Relaxed structures from a DFT study of SiH2I adsorbed on Co/Si-terminated CoSi(100) precovered with 1.9 (Cp) per nm²

They can include metastable forms and reference structures, such as a clean host or a free molecule. Learned potentials proposed many of the starting structures, and made any amorphous part.

A slab (C15Co64H17ISi65), relaxed in rev-vdW-DF2 with the first 64 atoms held:
162
Lattice="12.4992 0 0 0 12.4992 0 0 0 25" pbc="T T F"
Co 0 2.219 6
Co 6.25 2.219 6
Co 3.125 5.344 6
Co 9.374 5.344 6
Co 0 8.469 6
Co 6.25 8.469 6
Co 3.125 11.594 6
Co 9.374 11.594 6
Si 0.983 0 6.055
Si 7.232 0 6.055
Si 4.107 3.125 6.055
Si 10.357 3.125 6.055
Si 0.983 6.25 6.055
Si 7.232 6.25 6.055
Si 4.107 9.374 6.055
Si 10.357 9.374 6.055
Si 4.687 0.58 6.874
Si 10.937 0.58 6.874
Co 2.468 1.562 6.929
Co 8.718 1.562 6.929
Si 1.562 3.704 6.874
Si 7.812 3.704 6.874
Co 5.593 4.687 6.929
Co 11.842 4.687 6.929
Si 4.687 6.829 6.874
Si 10.937 6.829 6.874
Co 2.468 7.812 6.929
Co 8.718 7.812 6.929
Si 1.562 9.954 6.874
Si 7.812 9.954 6.874
Co 5.593 10.937 6.929
Co 11.842 10.937 6.929
Co 4.687 2.468 8.21
Co 10.937 2.468 8.21
Co 1.562 5.593 8.21
Co 7.812 5.593 8.21
Co 4.687 8.718 8.21
Co 10.937 8.718 8.21
Co 1.562 11.842 8.21
Co 7.812 11.842 8.21
Si 0.58 1.562 8.264
Si 6.829 1.562 8.264
Si 3.704 4.687 8.264
Si 9.954 4.687 8.264
Si 0.58 7.812 8.264
Si 6.829 7.812 8.264
Si 3.704 10.937 8.264
Si 9.954 10.937 8.264
Co 5.344 0 9.139
Co 11.594 0 9.139
Si 3.125 0.983 9.084
Si 9.374 0.983 9.084
Co 2.219 3.125 9.139
Co 8.469 3.125 9.139
Si 0 4.107 9.084
Si 6.25 4.107 9.084
Co 5.344 6.25 9.139
Co 11.594 6.25 9.139
Si 3.125 7.232 9.084
Si 9.374 7.232 9.084
Co 2.219 9.374 9.139
Co 8.469 9.374 9.139
Si 0 10.357 9.084
Si 6.25 10.357 9.084
Co 0.02 2.22 10.423
Co 6.269 2.219 10.416
Co 3.128 5.334 10.427
Co 9.385 5.354 10.418
Co 0.011 8.476 10.431
Co 6.277 8.473 10.416
Co 3.139 11.604 10.413
Co 9.387 11.591 10.423
Si 0.981 0.002 10.495
Si 4.116 3.126 10.492
Si 10.354 3.128 10.474
Si 0.983 6.245 10.491
Si 7.238 6.24 10.494
Si 4.112 9.38 10.482
Si 10.357 9.381 10.49
Si 7.232 12.486 10.495
Si 10.96 0.54 11.319
Si 4.69 0.583 11.286
Co 8.714 1.547 11.334
Co 2.475 1.563 11.337
Si 1.584 3.699 11.304
Si 7.832 3.675 11.345
Co 5.619 4.652 11.314
Co 11.836 4.689 11.305
Si 4.697 6.817 11.277
Si 10.949 6.81 11.316
Co 2.488 7.771 11.311
Co 8.727 7.801 11.35
Si 1.582 9.946 11.284
Si 7.831 9.925 11.348
Co 5.602 10.91 11.316
Co 11.846 10.905 11.375
Co 4.749 2.503 12.607
Co 10.955 2.454 12.565
Co 7.846 5.568 12.595
Co 4.758 8.742 12.57
Co 10.959 8.706 12.595
Co 1.587 11.823 12.585
Co 7.831 11.81 12.603
Co 1.646 5.599 12.661
Si 6.86 1.558 12.835
Si 3.759 4.644 12.834
Si 6.867 7.802 12.815
Si 0.575 7.87 12.765
Si 3.728 10.941 12.846
Si 9.953 10.866 12.845
Si 0.601 1.479 12.851
Si 9.965 4.64 12.884
Si 0.017 3.946 13.332
Co 5.343 6.223 13.348
Si 9.459 0.872 13.434
Co 2.266 9.298 13.356
Co 5.324 12.491 13.357
Si 3.215 0.948 13.466
Co 2.164 3.059 13.498
Co 11.674 6.135 13.539
Si 9.476 7.12 13.475
Si 3.267 7.187 13.454
Co 11.596 12.414 13.514
Co 8.532 2.972 13.558
Si 6.304 4.086 13.597
Co 8.506 9.22 13.605
Si 0.134 10.26 13.596
Si 6.275 10.328 13.555
Si 1.002 6.062 14.799
H 11.728 6.274 15.101
C 7.432 9.007 15.447
C 7.595 2.81 15.45
C 6.263 9.939 15.532
C 11.5 11.559 15.485
H 7.449 1.746 15.633
C 6.468 3.792 15.59
H 7.318 7.931 15.573
C 12.43 10.404 15.615
H 10.431 11.456 15.615
C 12.246 0.243 15.692
C 8.806 3.522 15.674
H 5.273 9.557 15.806
C 8.588 9.748 15.804
H 11.825 1.234 15.857
H 9.772 3.061 15.881
H 1.43 7.031 15.86
H 5.502 3.461 15.988
I 1.952 3.846 16.029
H 12.075 9.44 15.997
C 8.462 4.872 16.086
C 7.1 5.014 16.098
H 9.552 9.304 16.052
C 1.19 10.987 16.079
C 6.795 11.159 16.134
C 1.092 12.354 16.071
C 8.157 11.064 16.239
H 1.895 0.554 16.3
H 9.191 5.643 16.336
H 6.547 5.923 16.335
H 2.095 10.41 16.276
H 6.192 12.042 16.356
H 8.808 11.856 16.607

A slab (C15Co64H17ISi65), relaxed in rev-vdW-DF2 with the first 64 atoms held:
162
Lattice="12.4992 0 0 0 12.4992 0 0 0 25" pbc="T T F"
Co 0 2.219 6
Co 6.25 2.219 6
Co 3.125 5.344 6
Co 9.374 5.344 6
Co 0 8.469 6
Co 6.25 8.469 6
Co 3.125 11.594 6
Co 9.374 11.594 6
Si 0.983 0 6.055
Si 7.232 0 6.055
Si 4.107 3.125 6.055
Si 10.357 3.125 6.055
Si 0.983 6.25 6.055
Si 7.232 6.25 6.055
Si 4.107 9.374 6.055
Si 10.357 9.374 6.055
Si 4.687 0.58 6.874
Si 10.937 0.58 6.874
Co 2.468 1.562 6.929
Co 8.718 1.562 6.929
Si 1.562 3.704 6.874
Si 7.812 3.704 6.874
Co 5.593 4.687 6.929
Co 11.842 4.687 6.929
Si 4.687 6.829 6.874
Si 10.937 6.829 6.874
Co 2.468 7.812 6.929
Co 8.718 7.812 6.929
Si 1.562 9.954 6.874
Si 7.812 9.954 6.874
Co 5.593 10.937 6.929
Co 11.842 10.937 6.929
Co 4.687 2.468 8.21
Co 10.937 2.468 8.21
Co 1.562 5.593 8.21
Co 7.812 5.593 8.21
Co 4.687 8.718 8.21
Co 10.937 8.718 8.21
Co 1.562 11.842 8.21
Co 7.812 11.842 8.21
Si 0.58 1.562 8.264
Si 6.829 1.562 8.264
Si 3.704 4.687 8.264
Si 9.954 4.687 8.264
Si 0.58 7.812 8.264
Si 6.829 7.812 8.264
Si 3.704 10.937 8.264
Si 9.954 10.937 8.264
Co 5.344 0 9.139
Co 11.594 0 9.139
Si 3.125 0.983 9.084
Si 9.374 0.983 9.084
Co 2.219 3.125 9.139
Co 8.469 3.125 9.139
Si 0 4.107 9.084
Si 6.25 4.107 9.084
Co 5.344 6.25 9.139
Co 11.594 6.25 9.139
Si 3.125 7.232 9.084
Si 9.374 7.232 9.084
Co 2.219 9.374 9.139
Co 8.469 9.374 9.139
Si 0 10.357 9.084
Si 6.25 10.357 9.084
Co 0.018 2.224 10.425
Co 6.253 2.228 10.438
Co 3.147 5.336 10.429
Co 9.398 5.351 10.416
Co 0.007 8.466 10.419
Co 6.257 8.478 10.422
Co 3.136 11.592 10.421
Co 9.389 11.586 10.411
Si 0.977 0.003 10.477
Si 4.115 3.14 10.488
Si 10.367 3.121 10.486
Si 0.986 6.245 10.489
Si 7.232 6.262 10.487
Si 4.106 9.372 10.501
Si 10.353 9.36 10.494
Si 7.241 12.495 10.481
Si 10.951 0.547 11.338
Si 4.706 0.594 11.274
Co 8.75 1.526 11.29
Co 2.49 1.556 11.292
Si 1.587 3.681 11.323
Si 7.831 3.711 11.276
Co 11.86 4.675 11.343
Si 4.699 6.803 11.347
Co 2.473 7.765 11.32
Co 8.718 7.784 11.32
Si 1.563 9.927 11.282
Si 7.805 9.95 11.283
Co 11.837 10.921 11.339
Co 5.607 4.68 11.362
Si 10.952 6.797 11.352
Co 5.582 10.963 11.355
Co 10.951 2.442 12.584
Co 1.615 5.586 12.596
Co 7.884 5.631 12.587
Co 4.695 8.698 12.598
Co 10.938 8.684 12.592
Co 1.572 11.835 12.578
Co 7.855 11.863 12.597
Co 4.753 2.45 12.698
Si 0.556 1.509 12.844
Si 6.926 1.516 12.761
Si 3.712 4.667 12.83
Si 9.992 4.686 12.832
Si 9.968 10.921 12.828
Si 0.579 7.751 12.866
Si 6.829 7.78 12.861
Si 3.739 10.875 12.88
Si 3.111 0.826 13.324
Co 8.47 3.096 13.339
Co 2.185 9.326 13.352
Co 8.424 9.363 13.355
Si 0.08 10.234 13.45
Co 2.229 2.968 13.487
Si 0.111 3.984 13.454
Si 6.404 4.064 13.466
Si 6.319 10.303 13.467
Co 5.324 12.478 13.544
Si 9.42 0.944 13.573
Co 5.387 6.111 13.558
Co 11.664 6.076 13.569
Si 3.158 7.199 13.582
Si 9.402 7.223 13.589
Co 11.633 12.344 13.554
Si 5.16 1.778 14.835
H 5.388 0.028 15.121
C 10.682 5.912 15.43
C 4.443 5.996 15.454
C 10.69 12.199 15.454
C 9.533 0.647 15.57
H 10.489 4.854 15.61
C 9.596 6.941 15.572
C 3.339 7.005 15.578
H 10.576 11.131 15.635
C 11.874 0.447 15.689
H 4.266 4.941 15.663
C 11.922 6.565 15.67
C 5.667 6.679 15.669
H 0.357 0.018 15.891
H 8.566 0.29 15.94
H 6.106 2.254 15.898
H 0.351 6.046 15.905
H 6.611 6.183 15.89
H 8.639 6.642 16.014
H 2.384 6.698 16.02
C 11.486 1.789 16.078
C 10.12 1.891 16.073
I 2.887 2.446 16.077
C 11.636 7.929 16.088
C 5.359 8.045 16.053
C 10.285 8.134 16.086
C 4.004 8.226 16.051
H 3.485 9.166 16.247
H 12.184 2.588 16.328
H 9.538 2.789 16.288
H 12.395 8.668 16.345
H 6.104 8.806 16.286
H 9.775 9.071 16.316

A slab (C15Co64H17ISi65), relaxed in rev-vdW-DF2 with the first 64 atoms held:
162
Lattice="12.4992 0 0 0 12.4992 0 0 0 25" pbc="T T F"
Co 0 2.219 6
Co 6.25 2.219 6
Co 3.125 5.344 6
Co 9.374 5.344 6
Co 0 8.469 6
Co 6.25 8.469 6
Co 3.125 11.594 6
Co 9.374 11.594 6
Si 0.983 0 6.055
Si 7.232 0 6.055
Si 4.107 3.125 6.055
Si 10.357 3.125 6.055
Si 0.983 6.25 6.055
Si 7.232 6.25 6.055
Si 4.107 9.374 6.055
Si 10.357 9.374 6.055
Si 4.687 0.58 6.874
Si 10.937 0.58 6.874
Co 2.468 1.562 6.929
Co 8.718 1.562 6.929
Si 1.562 3.704 6.874
Si 7.812 3.704 6.874
Co 5.593 4.687 6.929
Co 11.842 4.687 6.929
Si 4.687 6.829 6.874
Si 10.937 6.829 6.874
Co 2.468 7.812 6.929
Co 8.718 7.812 6.929
Si 1.562 9.954 6.874
Si 7.812 9.954 6.874
Co 5.593 10.937 6.929
Co 11.842 10.937 6.929
Co 4.687 2.468 8.21
Co 10.937 2.468 8.21
Co 1.562 5.593 8.21
Co 7.812 5.593 8.21
Co 4.687 8.718 8.21
Co 10.937 8.718 8.21
Co 1.562 11.842 8.21
Co 7.812 11.842 8.21
Si 0.58 1.562 8.264
Si 6.829 1.562 8.264
Si 3.704 4.687 8.264
Si 9.954 4.687 8.264
Si 0.58 7.812 8.264
Si 6.829 7.812 8.264
Si 3.704 10.937 8.264
Si 9.954 10.937 8.264
Co 5.344 0 9.139
Co 11.594 0 9.139
Si 3.125 0.983 9.084
Si 9.374 0.983 9.084
Co 2.219 3.125 9.139
Co 8.469 3.125 9.139
Si 0 4.107 9.084
Si 6.25 4.107 9.084
Co 5.344 6.25 9.139
Co 11.594 6.25 9.139
Si 3.125 7.232 9.084
Si 9.374 7.232 9.084
Co 2.219 9.374 9.139
Co 8.469 9.374 9.139
Si 0 10.357 9.084
Si 6.25 10.357 9.084
Co 0.02 2.22 10.423
Co 6.266 2.218 10.419
Co 3.13 5.335 10.43
Co 9.383 5.352 10.417
Co 0.015 8.478 10.429
Co 6.274 8.471 10.42
Co 3.138 11.603 10.417
Co 9.387 11.592 10.42
Si 4.115 3.128 10.49
Si 10.355 3.125 10.472
Si 0.984 6.244 10.49
Si 7.237 6.244 10.492
Si 4.113 9.38 10.485
Si 10.358 9.379 10.484
Si 0.98 12.498 10.499
Si 7.232 12.49 10.491
Si 10.958 0.543 11.317
Si 4.692 0.575 11.293
Co 2.466 1.559 11.339
Co 8.714 1.552 11.321
Si 1.586 3.697 11.307
Si 7.825 3.682 11.336
Co 5.62 4.656 11.318
Co 11.838 4.687 11.306
Si 4.702 6.816 11.285
Si 10.951 6.809 11.309
Co 2.485 7.77 11.31
Co 8.728 7.803 11.335
Si 1.585 9.946 11.289
Si 7.823 9.929 11.338
Co 5.603 10.91 11.324
Co 11.849 10.906 11.377
Co 4.732 2.493 12.592
Co 10.953 2.454 12.566
Co 7.851 5.579 12.598
Co 4.754 8.739 12.573
Co 10.963 8.703 12.583
Co 1.581 11.819 12.601
Co 7.834 11.822 12.596
Co 1.644 5.599 12.664
Si 6.849 1.57 12.832
Si 3.761 4.641 12.84
Si 9.968 4.634 12.85
Si 6.864 7.814 12.829
Si 0.573 7.869 12.768
Si 9.959 10.867 12.811
Si 0.593 1.476 12.859
Si 3.731 10.935 12.858
Si 0.014 3.944 13.336
Si 9.437 0.89 13.42
Co 5.349 6.218 13.367
Si 9.468 7.126 13.449
Si 3.264 7.186 13.449
Co 2.261 9.297 13.364
Co 5.331 12.484 13.376
Si 3.212 0.942 13.464
Co 2.163 3.054 13.502
Co 11.662 6.139 13.542
Co 11.567 12.422 13.529
Co 8.507 3.001 13.553
Si 6.312 4.076 13.614
Co 8.511 9.242 13.578
Si 0.119 10.253 13.607
Si 6.294 10.321 13.6
Si 0.994 6.058 14.8
H 11.728 6.269 15.108
C 8.016 3.72 15.453
C 7.936 9.965 15.455
C 11.403 11.566 15.487
C 6.513 3.816 15.587
H 8.669 4.577 15.627
C 6.432 10.022 15.567
C 12.324 10.399 15.611
H 8.54 10.853 15.635
C 12.165 0.241 15.701
C 8.383 2.368 15.689
C 8.348 8.629 15.707
H 10.334 11.478 15.663
H 11.759 1.237 15.874
H 1.429 7.026 15.86
H 9.385 2.062 15.992
C 6.098 2.478 16.031
I 1.939 3.839 16.034
H 9.353 8.352 16.028
C 6.052 8.669 16
H 11.954 9.437 15.985
C 7.171 1.636 16.058
H 6.088 4.682 16.112
C 7.151 7.862 16.052
H 5.984 10.873 16.099
C 1.086 10.967 16.095
C 1.005 12.334 16.087
H 5.06 2.201 16.215
H 5.022 8.354 16.167
H 1.816 0.525 16.314
H 7.142 0.572 16.294
H 7.153 6.799 16.291
H 1.986 10.38 16.284

A slab (C15Co64H17ISi65), relaxed in rev-vdW-DF2 with the first 64 atoms held:
162
Lattice="12.4992 0 0 0 12.4992 0 0 0 25" pbc="T T F"
Co 0 2.219 6
Co 6.25 2.219 6
Co 3.125 5.344 6
Co 9.374 5.344 6
Co 0 8.469 6
Co 6.25 8.469 6
Co 3.125 11.594 6
Co 9.374 11.594 6
Si 0.983 0 6.055
Si 7.232 0 6.055
Si 4.107 3.125 6.055
Si 10.357 3.125 6.055
Si 0.983 6.25 6.055
Si 7.232 6.25 6.055
Si 4.107 9.374 6.055
Si 10.357 9.374 6.055
Si 4.687 0.58 6.874
Si 10.937 0.58 6.874
Co 2.468 1.562 6.929
Co 8.718 1.562 6.929
Si 1.562 3.704 6.874
Si 7.812 3.704 6.874
Co 5.593 4.687 6.929
Co 11.842 4.687 6.929
Si 4.687 6.829 6.874
Si 10.937 6.829 6.874
Co 2.468 7.812 6.929
Co 8.718 7.812 6.929
Si 1.562 9.954 6.874
Si 7.812 9.954 6.874
Co 5.593 10.937 6.929
Co 11.842 10.937 6.929
Co 4.687 2.468 8.21
Co 10.937 2.468 8.21
Co 1.562 5.593 8.21
Co 7.812 5.593 8.21
Co 4.687 8.718 8.21
Co 10.937 8.718 8.21
Co 1.562 11.842 8.21
Co 7.812 11.842 8.21
Si 0.58 1.562 8.264
Si 6.829 1.562 8.264
Si 3.704 4.687 8.264
Si 9.954 4.687 8.264
Si 0.58 7.812 8.264
Si 6.829 7.812 8.264
Si 3.704 10.937 8.264
Si 9.954 10.937 8.264
Co 5.344 0 9.139
Co 11.594 0 9.139
Si 3.125 0.983 9.084
Si 9.374 0.983 9.084
Co 2.219 3.125 9.139
Co 8.469 3.125 9.139
Si 0 4.107 9.084
Si 6.25 4.107 9.084
Co 5.344 6.25 9.139
Co 11.594 6.25 9.139
Si 3.125 7.232 9.084
Si 9.374 7.232 9.084
Co 2.219 9.374 9.139
Co 8.469 9.374 9.139
Si 0 10.357 9.084
Si 6.25 10.357 9.084
Co 0.006 2.212 10.419
Co 6.266 2.221 10.414
Co 3.141 5.347 10.422
Co 9.392 5.345 10.415
Co 0.013 8.48 10.421
Co 6.256 8.481 10.431
Co 3.146 11.588 10.427
Co 9.397 11.595 10.421
Si 7.236 0.006 10.49
Si 4.109 3.12 10.48
Si 10.353 3.111 10.494
Si 0.975 6.259 10.475
Si 7.242 6.254 10.489
Si 4.115 9.382 10.498
Si 10.362 9.368 10.495
Si 0.984 12.495 10.487
Si 4.708 0.562 11.327
Co 2.473 1.516 11.317
Co 8.722 1.532 11.319
Si 1.561 3.679 11.274
Si 7.813 3.705 11.279
Co 5.603 4.687 11.32
Co 11.836 4.673 11.334
Si 4.721 6.829 11.296
Si 10.952 6.8 11.344
Co 2.467 7.818 11.305
Co 8.738 7.779 11.313
Si 1.586 9.935 11.314
Si 7.826 9.951 11.29
Si 10.951 0.542 11.352
Co 5.604 10.934 11.372
Co 11.864 10.92 11.351
Co 4.7 2.447 12.566
Co 10.939 2.428 12.59
Co 1.571 5.584 12.57
Co 7.868 5.627 12.604
Co 10.968 8.692 12.592
Co 1.612 11.829 12.597
Co 7.879 11.879 12.597
Co 4.785 8.712 12.674
Si 3.733 4.609 12.817
Si 9.977 4.677 12.837
Si 9.99 10.936 12.836
Si 3.714 10.973 12.799
Si 0.574 1.497 12.852
Si 6.833 1.534 12.86
Si 0.585 7.764 12.882
Si 6.891 7.771 12.851
Co 2.18 3.077 13.343
Co 8.436 3.113 13.346
Si 3.137 7.042 13.303
Si 0.075 3.984 13.442
Si 6.331 4.048 13.442
Co 8.473 9.35 13.357
Co 5.293 6.162 13.485
Si 0.122 10.224 13.467
Si 6.4 10.311 13.491
Si 3.166 0.971 13.559
Si 9.4 0.972 13.591
Co 11.646 6.097 13.552
Si 9.426 7.206 13.593
Co 2.314 9.242 13.561
Co 11.674 12.315 13.578
Co 5.365 12.391 13.569
Si 4.131 8.899 14.809
H 2.413 9.422 15.119
C 10.688 12.162 15.435
C 10.721 5.951 15.453
C 4.369 12.43 15.477
C 9.6 0.691 15.572
C 3.313 0.985 15.573
H 10.584 4.887 15.641
C 9.588 6.926 15.588
H 10.496 11.105 15.618
C 11.927 0.317 15.674
C 5.628 0.555 15.669
C 11.928 6.671 15.671
H 4.136 11.396 15.71
H 6.544 0.019 15.914
H 0.399 6.216 15.87
H 4.708 9.688 15.939
H 0.357 12.298 15.915
H 8.644 0.391 16.016
H 2.348 0.738 16.029
C 5.381 1.946 16.004
C 4.035 2.193 15.988
H 8.623 6.592 15.986
C 11.639 1.683 16.084
C 10.288 1.887 16.081
I 4.923 6.619 16.058
C 11.576 8.021 16.075
C 10.214 8.155 16.087
H 6.16 2.677 16.226
H 3.562 3.162 16.162
H 12.397 2.425 16.337
H 9.777 2.825 16.306
H 12.301 8.797 16.32
H 9.655 9.064 16.316
